Computed values

When initially unpassivated aluminum (100) surface with hydrogen adsorbed to an areal density of 0.8 atoms/nm² (1.27 nm² surface cell) is calculated with RPBE//r²SCAN+rVV10 (remark: r2SCAN+rVV10 missed its lab check on level shifts), the Φ is 4.23 eV and the work-function difference, modified minus unmodified surface is -0.01 eV. When pseudomorphic Pd on Pt(100) (2 monolayers) is calculated with r²SCAN+rVV10, the WF is 5.13 eV, the nearest-neighbor distance from the first layer to substrate Pt is 2.75 Å, the first-layer Bader charge per atom is 0.10 e, the abs(ms) per atom in the topmost layer, Hirshfeld partitioning is 0.22 Bohr magnetons and the d-band center (εd) of the topmost layer relative to EF is -1.74 eV.